Within r²SCAN, H diffusion along the (10-12)[1-210] symmetric tilt grain boundary in hcp Ru (remark: this method missed its lab check) is found to have a substitutional H energy relative to the most stable H site there of 1.22 eV and an E(H_i) − E(most stable H state there) of 0.00 eV.